DFT results

Within PBEsol, the (11-20) surface of hcp Ni in P63/mmc (4.9 Å film) is found to have a mean distance to the nearest neighbour of 2.371 Å, a distance between the film's outermost nuclei of 3.474 Å and a shortest distance between two atoms of 2.371 Å. The (100) surface of CaIrCoSi2 in I-4m2 (5.9 Å film) was studied in PBEsol, where its mean distance to the nearest neighbour equals 2.438 Å, its distance between the film's outermost nuclei equals 4.181 Å and its shortest distance between two atoms equals 2.249 Å. a ZrTaAlC(10-10) slab in P6_3mc, No. 186 (8.2 Å thick film) was studied in r2SCAN, where its mean distance to the nearest neighbour equals 2.322 Å, its distance between the film's outermost nuclei equals 6.968 Å and its shortest distance between two atoms equals 2.121 Å. a Sr3RhN3(0001) slab in P6_3/m, No. 176 (7.9 Å thick film) was studied in r2SCAN, where its mean distance to the nearest neighbour equals 2.190 Å, its distance between the film's outermost nuclei equals 5.196 Å and its shortest distance between two atoms equals 1.862 Å. Within r2SCAN, a VMo(111) slab in Fd-3m, No. 227 (10.5 Å thick film) is found to have a mean distance to the nearest neighbour of 2.540 Å, a distance between the film's outermost nuclei of 9.226 Å and a shortest distance between two atoms of 2.414 Å. Within r2SCAN+D3(BJ), a 2D sheet of HfTaSe in P4/nmm, No. 129 (2-layer) is found to have a mean distance to the nearest neighbour of 2.745 Å, a height between the outermost atoms of 16.95 Å and a mean spacing of the layers of 9.780 Å. a Ru3Pt2Ni(11-20) slab in P3m1, No. 156 (8.1 Å thick film) was studied in PBEsol, where its mean distance to the nearest neighbour equals 2.516 Å, its distance between the film's outermost nuclei equals 6.771 Å and its shortest distance between two atoms equals 2.393 Å. a TaGe(001) slab in P2_13, No. 198 (7.6 Å thick film) was studied in r2SCAN, where its mean distance to the nearest neighbour equals 2.635 Å, its distance between the film's outermost nuclei equals 6.334 Å and its shortest distance between two atoms equals 2.593 Å. a ScAgGa(10-10) slab in P-62m, No. 189 (12.8 Å thick film) was studied in r2SCAN, where its mean distance to the nearest neighbour equals 2.743 Å, its distance between the film's outermost nuclei equals 11.21 Å and its shortest distance between two atoms equals 2.664 Å. a half-Heusler MgPdSb(110) slab (6.6 Å thick film) was studied in r2SCAN, where its mean distance to the nearest neighbour equals 2.650 Å, its distance between the film's outermost nuclei equals 4.595 Å and its shortest distance between two atoms equals 2.588 Å. a U2Pd2In(100) slab in P4/mbm, No. 127 (3.7 Å thick film) was studied in PBEsol, where its mean distance to the nearest neighbour equals 2.726 Å, its distance between the film's outermost nuclei equals 2.551 Å and its shortest distance between two atoms equals 2.622 Å. A (110) film of Hf2Pt3Pd (about 7 Å thick, with Au for the outermost Pd) was studied in PBEsol, where its mean distance to the nearest neighbour equals 2.703 Å, its height between the outermost atoms equals 4.968 Å and its distance from a replaced site to the nearest atom of the rest of the film equals 2.786 Å. Within PBEsol, a film with its surfaces parallel to the (010) planes of Zr3Pt3ZnAl2 (approximately 12 Å in thickness, {10-10}-oriented in the parent hexagonal frame, copper in place of the outermost platinum) is found to have a mean distance to the nearest neighbour of 2.612 Å, a height between the outermost atoms of 10.45 Å and a distance from a replaced site to the nearest atom of the rest of the film of 2.569 Å. Within r2SCAN, the (100) surface of RbCuO2 in C2/c (15.9 Å film) is found to have a mean distance to the nearest neighbour of 2.071 Å, a distance between the film's outermost nuclei of 14.84 Å and a shortest distance between two atoms of 1.816 Å. Within r2SCAN, an In2GaAl2As5(100) slab in C2, No. 5 (18.5 Å thick film) is found to have a mean distance to the nearest neighbour of 2.502 Å, a distance between the film's outermost nuclei of 17.52 Å and a shortest distance between two atoms of 2.400 Å. Within r2SCAN, a W3Ag(010) slab in Immm, No. 71 (4.4 Å thick film) is found to have a mean distance to the nearest neighbour of 2.659 Å, a distance between the film's outermost nuclei of 3.684 Å and a shortest distance between two atoms of 2.510 Å. Within r2SCAN, a VIr3(10-10) slab in P6_3/mmc, No. 194 (9.4 Å thick film) is found to have a mean distance to the nearest neighbour of 2.600 Å, a distance between the film's outermost nuclei of 7.579 Å and a shortest distance between two atoms of 2.541 Å. Within PBEsol, a film with its surfaces parallel to the (010) planes of SrAg2In5 (thickness t ≈ 12 Å (ordered-cell indices), Tl substitution at the outermost In sites) is found to have a mean distance to the nearest neighbour of 2.888 Å, a height between the outermost atoms of 11.78 Å and a distance from a replaced site to the nearest atom of the rest of the film of 3.015 Å. a Ga2Al3P3Sb2(100) slab in Imm2, No. 44 (8.1 Å thick film) was studied in HSE06, where its mean distance to the nearest neighbour equals 2.403 Å, its distance between the film's outermost nuclei equals 7.092 Å and its shortest distance between two atoms equals 2.324 Å. Within r2SCAN, a LaPd5Ag2(100) slab in I4/mmm, No. 139 (10.4 Å thick film) is found to have a mean distance to the nearest neighbour of 2.793 Å, a distance between the film's outermost nuclei of 8.680 Å and a shortest distance between two atoms of 2.713 Å. Within r2SCAN, the (001) surface of TaW5Mo6 in Immm (6.7 Å film) is found to have a mean distance to the nearest neighbour of 2.690 Å, a distance between the film's outermost nuclei of 4.449 Å and a shortest distance between two atoms of 2.647 Å. a BaYZn2Ge2(11-20) slab in P-3m1, No. 164 (4.2 Å thick film) was studied in r2SCAN, where its mean distance to the nearest neighbour equals 2.689 Å, its distance between the film's outermost nuclei equals 2.356 Å and its shortest distance between two atoms equals 2.427 Å. a Hf4MoGe3(101) slab in I4/mcm, No. 140 (9.3 Å thick film) was studied in r2SCAN, where its mean distance to the nearest neighbour equals 2.678 Å, its distance between the film's outermost nuclei equals 8.076 Å and its shortest distance between two atoms equals 2.495 Å. Within r2SCAN, an In2Se5(100) slab in I4/m, No. 87 (3.6 Å thick film) is found to have a mean distance to the nearest neighbour of 2.522 Å, a distance between the film's outermost nuclei of 2.968 Å and a shortest distance between two atoms of 2.480 Å. Within r2SCAN, the (001) surface of Ba2PdO3 in Immm (13.2 Å film) is found to have a mean distance to the nearest neighbour of 2.259 Å, a distance between the film's outermost nuclei of 10.73 Å and a shortest distance between two atoms of 2.045 Å. The (001) surface of ZnVO3 in Pnma (5.0 Å film) was studied in r2SCAN, where its mean distance to the nearest neighbour equals 1.822 Å, its distance between the film's outermost nuclei equals 4.449 Å and its shortest distance between two atoms equals 1.642 Å. Within r2SCAN, a ZrCuGe(001) slab in P4/nmm, No. 129 (6.7 Å thick film) is found to have a mean distance to the nearest neighbour of 2.681 Å, a distance between the film's outermost nuclei of 3.944 Å and a shortest distance between two atoms of 2.672 Å. Within r2SCAN, an YRh2Sn(100) slab in I4/mmm, No. 139 (4.5 Å thick film) is found to have a mean distance to the nearest neighbour of 2.643 Å, a distance between the film's outermost nuclei of 2.670 Å and a shortest distance between two atoms of 2.625 Å. Within PBEsol, a film with its surfaces parallel to the (110) planes of Sr2V2O7 (thickness t ≈ 12 Å (ordered-cell indices), Se substitution at the outermost O sites) is found to have a mean distance to the nearest neighbour of 1.867 Å, a height between the outermost atoms of 11.94 Å and a distance from a replaced site to the nearest atom of the rest of the film of 2.305 Å. The (100) surface of Hf3Al2 in P42/mnm (7.5 Å film) was studied in r2SCAN, where its mean distance to the nearest neighbour equals 2.764 Å, its distance between the film's outermost nuclei equals 6.486 Å and its shortest distance between two atoms equals 2.641 Å. a BaMg3Ga2(100) slab in C2/m, No. 12 (7.7 Å thick film) was studied in r2SCAN, where its mean distance to the nearest neighbour equals 2.829 Å, its distance between the film's outermost nuclei equals 5.347 Å and its shortest distance between two atoms equals 2.473 Å. The (11-20) surface of Mg2NiO3 in P-3m1 (8.9 Å film) was studied in HSE06, where its mean distance to the nearest neighbour equals 2.018 Å, its distance between the film's outermost nuclei equals 7.355 Å and its shortest distance between two atoms equals 1.982 Å.